Compound, Symmetry, System, Method, Remark, Result
monoclinic VTiZr2S8, "P2/m, #10", "Se_S defect (site 4 of 4), 1/16 substitution", r2SCAN+D3(BJ), -, density of states within about 0.4 eV of the Fermi level 0.191 states/eV per atom; spin polarisation near the Fermi level 83.90 %; net spin moment of the cell 2 μB; largest spin moment on one atom 1.492 μB
triclinic CrInBF6, "P1, #1", "O_F defect (site 4 of 6), 4.17% O-doped", r²SCAN, -, lattice constant a 4.764 Å; lattice constant b 5.407 Å; lattice constant c 5.596 Å; mean distance from the doped site to its nearest neighbour 1.389 Å; change in volume per atom -7.184 %
tetragonal SnNiRhLaSb(100) surface, "P4/nmm, #129", 8.8 Å thick film, r²SCAN, -, surface energy 1.1 J/m2
trigonal MoSiGe, "P3212, #153", -, HSE, doubtful: it includes the strain energy of another functional's geometry, energy of mixing from MoSi2 and MoGe2 in the P6222 structure 30.08 meV/atom
monoclinic TiZr2HfS6O2, "C2, #5", -, rMS-RPBEl, -, computed band gap 1.0 eV
orthorhombic ReMoSe4, "Pmmn, #59", "free-standing 2D crystal, 1L nanosheet", LDA, -, work function 4.5 eV
orthorhombic TiSiGe(010) surface, "Fdd2, #43", 6.5 Å thick film, LDA, -, density of states within about 0.2 eV of the Fermi level 1.053 states/eV per atom
monoclinic CuCa2F8(100) surface, "C2/m, #12", 8.9 Å thick film, GAM, doubtful: it includes the strain energy of another functional's geometry, surface energy 0.5 J/m2
monoclinic BiCaO2Cl(110) surface, "P21/m, #11", 10.2 Å thick film, LAK, -, computed smallest direct gap 3.574 eV
tetragonal CuNi4, "I4/mmm, #139", -, MACE-MPA-0 (machine-learned potential), -, elastic constant C44 124.5 GPa; Poisson's ratio (Hill average) 0.309; longitudinal speed of sound in a polycrystal 5.783 km/s; transverse speed of sound in a polycrystal 3.041 km/s; elastic Debye temperature 453.4 K
monoclinic Hg2CdSeTe2, "Cm, #8", "Cd_i^{×} defect, 36-site supercell", LDA, -, largest spin moment on one atom 0.000 μB
tetragonal Be2CaN2(100) surface, "I4/mcm, #140", 5.5 Å thick film, r2SCAN+D4, -, ionization energy 4.8 eV
Al5InPAs5, R3, -, HSE, -, energy of mixing from In6PAs5 and Al6PAs5 in the R3 structure 6.163 meV/atom
orthorhombic AgMg2F5, "Cmcm, #63", "Cl_F defect (site 3 of 3), 1/30 substitution", GGA-PBEsol, -, substitution energy 2.2 eV
tetragonal Ni2HfSi2, "I4/mmm, #139", "Cd_Hf defect, 1/5 substitution", HSE, -, density of states within about 0.4 eV of the Fermi level 0.343 states/eV per atom
Y2ScN3, Immm, "(010) surface, 4.8 Å film", HSE, -, surface energy 1.0 J/m2